First-principles data

[band alignment (HSE06, as a correction to r2SCAN+rVV10)] Rb3Rh2I9(0001) surface [R3m]: HSE06 minimum band offset relative to rutile TiO2 = -2.36 eV, HSE06 hole injection barrier from rutile TiO2 = -2.36 eV, CBO with respect to rutile TiO2 (HSE06, lowest-energy surface) = 0.71 eV
[band alignment (HSE06, as a correction to r2SCAN+rVV10)] AlTe (aluminum monotelluride) [C2/m], (20-1) facet: HSE06 minimum band offset relative to rutile TiO2 = -3.22 eV, HSE06 hole injection barrier from rutile TiO2 = -3.22 eV, CBO with respect to rutile TiO2 (HSE06, lowest-energy surface) = 1.67 eV